DFT results

Q: What does DFT-LDA give for Cd4 Se1 Te3 in R3m (remark: doubtful: it includes the strain energy of another functional's geometry)?
A: The energy relative to the Pm phase is -0.32 meV atom⁻¹.

Task: estimate the DFT-LDA result for cubic BaTiO3 in Pm-3m (remark: doubtful: it includes the strain energy of another functional's geometry).
Answer: energy relative to the Pm phase 1.66 meV atom⁻¹